{"compound": "orthorhombic Lu₂NiO₄", "space_group": "Pnma", "method": "r2SCAN+U", "remark": "the magnetic order is undecided", "largest atomic magnetic moment [μ_B]": 1.68, "net magnetization [T]": 0.00, "E(lowest non-FM order) − E(FM) [meV per magnetic atom]": 0.0}
{"compound": "monoclinic Re₂BrCl₇", "space_group": "P2/c", "method": "r2SCAN+rVV10", "largest atomic magnetic moment [μ_B]": 1.27, "net magnetization [T]": 0.00}
{"compound": "triclinic Sc₂CrMoN₅", "space_group": "P1̄", "method": "r²SCAN", "largest atomic magnetic moment [μ_B]": 2.37, "net magnetization [T]": 0.00, "E(lowest non-FM order) − E(FM) [meV per magnetic atom]": -93}
{"compound": "Ru2AgP3", "space_group": "Pm", "method": "r2SCAN+rVV10", "remark": "the magnetic order is undecided", "largest atomic magnetic moment [μ_B]": 0.22, "net magnetization [T]": 0.00, "modulus of the electron spin polarization P(E_F) [%]": 1, "E(lowest non-FM order) − E(FM) [meV per magnetic atom]": 0.0}
{"compound": "orthorhombic Ni₂PtO₄", "space_group": "P222₁", "method": "r2SCAN+U", "largest atomic magnetic moment [μ_B]": 1.67, "net magnetization [T]": 0.00, "E(lowest non-FM order) − E(FM) [meV per magnetic atom]": -31}
{"compound": "orthorhombic ZnMn₂S₃", "space_group": "Cmc2₁", "method": "r²SCAN", "largest atomic magnetic moment [μ_B]": 4.14, "net magnetization [T]": 0.00, "E(lowest non-FM order) − E(FM) [meV per magnetic atom]": -124}
{"compound": "monoclinic Li₈Mn₃Ti₄O₁₅", "space_group": "Cm", "method": "r2SCAN+U", "largest atomic magnetic moment [μ_B]": 3.83, "net magnetization [T]": 0.00, "E(lowest non-FM order) − E(FM) [meV per magnetic atom]": -261}
{"compound": "CaMgCoSnS4", "space_group": "P3m1", "method": "r²SCAN", "largest atomic magnetic moment [μ_B]": 2.34, "net magnetization [T]": 0.00, "modulus of the electron spin polarization P(E_F) [%]": 5, "E(lowest non-FM order) − E(FM) [meV per magnetic atom]": -126}
{"compound": "orthorhombic BaFeSn", "space_group": "Pmma", "method": "r²SCAN", "remark": "the magnetic order is undecided", "largest atomic magnetic moment [μ_B]": 3.04, "net magnetization [T]": 0.35, "modulus of the electron spin polarization P(E_F) [%]": 38, "E(lowest non-FM order) − E(FM) [meV per magnetic atom]": 0.0}
{"compound": "orthorhombic Mn₃FeGe₃", "space_group": "Cmcm", "method": "r²SCAN", "largest atomic magnetic moment [μ_B]": 3.55, "net magnetization [T]": 0.85, "modulus of the electron spin polarization P(E_F) [%]": 4, "E(lowest non-FM order) − E(FM) [meV per magnetic atom]": -13}
{"compound": "trigonal MnCu₂", "space_group": "P3̄m1", "method": "r²SCAN", "largest atomic magnetic moment [μ_B]": 3.58, "net magnetization [T]": 0.00, "modulus of the electron spin polarization P(E_F) [%]": 0.00, "E(lowest non-FM order) − E(FM) [meV per magnetic atom]": -225}
{"compound": "SrFe6Sb", "space_group": "C2/m", "method": "r²SCAN", "largest atomic magnetic moment [μ_B]": 3.01, "modulus of the electron spin polarization P(E_F) [%]": 59}